Calculated properties

Task: estimate the r2SCAN result for Sc3CoRh2Pt6 in C2/m, monoclinic (-3.6% biaxial strain parallel to (001), zero out-of-plane strain).
Answer: magnetization M 0.21 μ_B/atom